Simulation summary

With RPBE//rev-vdW-DF2, we obtain for the reaction RuCp2* → Ru(Cp)* + (Cp)* on Ru(0001) precovered with 7.5 H per nm² (1.59 nm² cell) (remark: DFT didn't follow the whole path; the reactant is unbound in this method, so this means little) an activation barrier from the adsorbed reactant of 1.67 eV.
Calculations on 1,3-CHD* → cyclo[CH$_2$CHCHCHCHCH]* + H* on the Mo(321) surface (chd: 1,3-cyclohexadiene) with r2SCAN+rVV10//rev-vdW-DF2 (remark: the same calculation in rev-vdW-DF2 missed its lab check) yield an activation barrier from the adsorbed reactant of 0.51 eV and an energy of the transition state relative to the gas-phase reactant of -2.84 eV.
With r2SCAN+rVV10//rev-vdW-DF2, we obtain for the reaction CCHCHCO* → CHCHC* + CO* on Ir(211) (remark: the same calculation in rev-vdW-DF2 missed its lab check) an activation barrier from the adsorbed reactant of 0.17 eV.
With RPBE//rev-vdW-DF2, we obtain for splitting of CH$_3$C(O)NC* into co-products CH$_3$CO* and CN* on the (111) face of rhodium an activation barrier from the adsorbed reactant of 1.33 eV.
With RPBE//rev-vdW-DF2, we obtain for splitting of chemisorbed CH$_2$CHCC into adsorbed CHCHCC and a hydrogen adatom on Al-terminated Al$_3$Ta(110) an activation barrier from the adsorbed reactant of 1.19 eV.